Simulation summary

When a rearranged form of bare monoclinic HfO2(001), after replacing 0.9 O per nm² by S (in-plane supercell area: 1.05 nm2) is calculated with RPBE//r2SCAN+rVV10, the ΔE_vac vs. the unmodified surface (referenced to the potential deep in the slab) is 0.14 eV.
We ran r2SCAN+rVV10 on Si0.5Ge0.5(100)-(2×1), one H on each dimer atom, with 4.9 H nm⁻² subsequently substituted by Cl (in-plane supercell area: 1.23 nm2) (remark: one random arrangement of the alloy; this method missed its lab check on level shifts) and found that its ΔE_vac vs. the unmodified surface (referenced to the potential deep in the slab) is 1.04 eV.
When an initially bare α-MoO3(010) slab carrying 10.8 adsorbed HF per nm² (in-plane supercell area: 1.29 nm2) is calculated with HSE06//r2SCAN+rVV10 (remark: a rebuilt layer, which a real surface needn't reach; the slab may be too thin), the ΔE_vac vs. the unmodified surface (referenced to the potential deep in the slab) is -0.56 eV.
We ran HSE06//r2SCAN+rVV10 on Br/Si(100), coverage 3.4 Br nm⁻², adsorbed on the clean p(2×2) buckled-dimer reconstruction (in-plane supercell area: 1.18 nm2) (remark: r2SCAN+rVV10 missed its lab check on level shifts) and found that its ΔE_vac vs. the unmodified surface (referenced to the potential deep in the slab) is 0.37 eV.
We ran r2SCAN+rVV10 on F-substituted a-InGaZnO4 (initially bare, 3.4 O nm⁻² replaced, 2 F for each) (in-plane supercell area: 1.16 nm2) (remark: a rebuilt layer, which a real surface needn't reach; one patch of a glass that a learned potential made) and found that its ΔE_vac vs. the unmodified surface (referenced to the potential deep in the slab) is 0.83 eV.
We ran HSE06//r2SCAN+rVV10 on (0001) surface of fluorinated α-Al2O3, 15.3 bridging fluorine atoms per nm², with a further 5.8 HF per nm² adsorbed (in-plane supercell area: 1.37 nm2) (remark: a rebuilt layer, which a real surface needn't reach) and found that its ΔE_vac vs. the unmodified surface (referenced to the potential deep in the slab) is 0.19 eV.
When the surface obtained by adsorbing 3.1 HF per nm² on the bare (111) face of bixbyite-structured Y2O3 (in-plane supercell area: 1.94 nm2) is calculated with RPBE//r2SCAN+rVV10, the ΔE_vac vs. the unmodified surface (referenced to the potential deep in the slab) is -0.69 eV.
We ran HSE06//r2SCAN+rVV10 on initially bare monoclinic ZrO2(-111), after replacing 5.3 O per nm² by S (1.33 nm² cell) and found that its ΔE_vac vs. the unmodified surface (referenced to the potential deep in the slab) is 1.41 eV.
When hydroxylated wurtzite ZnO(0001) with 5.6 bridging OH per nm², in which 3.7 OH per nm² have been swapped for Cl (in-plane supercell area: 1.08 nm2) is calculated with HSE06//r2SCAN+rVV10 (remark: the polar slab has an unscreened field), the ΔE_vac vs. the unmodified surface (referenced to the potential deep in the slab) is 2.46 eV.
We ran r2SCAN+rVV10 on AlN(10-10), with one OH on each top Al and one H on each top N, after replacing 4.3 OH per nm² by F (0.93 nm² cell) (remark: the starting surface has a lower form) and found that its ΔE_vac vs. the unmodified surface (referenced to the potential deep in the slab) is 1.00 eV.
We ran RPBE//r2SCAN+rVV10 on hydroxylated rutile SnO2(110), with 4.7 terminal OH and 4.7 bridging OH per nm², after replacing 7.0 OH per nm² by Cl (1.29 nm² cell) (remark: sensitive to the slab's thickness) and found that its ΔE_vac vs. the unmodified surface (referenced to the potential deep in the slab) is 1.08 eV.
We ran r2SCAN+rVV10 on β-Si3N4(10-10) (bare starting surface) after loss of 4.5 N/nm² and uptake of 3 Cl per N lost (in-plane supercell area: 1.32 nm2) (remark: a rebuilt layer, which a real surface needn't reach) and found that its ΔE_vac vs. the unmodified surface (referenced to the potential deep in the slab) is 0.11 eV.